First-principles data

| Crystal | Symmetry | Theory | Remark | Formation enthalpy [eV atom⁻¹] |
|---|---|---|---|---|
| tetragonal La1 O8 Si2 Ta1 | I$\bar{4}$m2, #119 | DFT-PBEsol | doubtful: it includes the strain energy of another functional's geometry | -2.87 |